With r2SCAN+rVV10, we obtain for a surface Si atom (bonded to O, Si and Ge, and to C of the adsorbate; 1.5 Å below the adsorbate-free surface's top heavy atom) beside reacted hexafluorobutadiene (inserted into a surface Ge-Si bond) on Si0.5Ge0.5(100) passivated with OH on the Si end and H on the Ge end of every dimer, switching sides from one dimer to the next in the row (adsorbate coverage of 0.82 per nm²) (remark: one random arrangement of the alloy; other products may be lower) an internuclear distance of the silicon-oxygen bond of 1.65 Å, a r(Si-Si) of 2.35 Å, an internuclear distance of the silicon-germanium bond of 2.40 Å and a d(Si–C_ads) of 1.98 Å.